First-principles data

(100) perovskite manganese(II) titanate surface, 10.6 Å thick; DFT (r2SCAN) (remark: not the ground state); E_surf: 1.1 J/m^2
(100) ScPd₂Cu surface (No. 139), 8.0 Å thick; DFT (PBEsol); E_surf: 1.8 J/m^2
CaBiO2Cl (P21/m), (010) surface, 6.1 Å film; DFT (PBEsol); E_surf: 0.6 J/m^2
(100) PdZn₈ surface (No. 139), 8.1 Å thick; r²SCAN+SOC (remark: doubtful: it includes the strain energy of another functional's geometry); E_surf: 1.0 J/m^2